* La₅Al₂(110) surface (C2/c, monoclinic): r2SCAN surface formation energy 0.86 J/m2
* Ba₂GeP₂ (P2₁/c, monoclinic): r2SCAN formation energy from the elements -1.05 eV/atom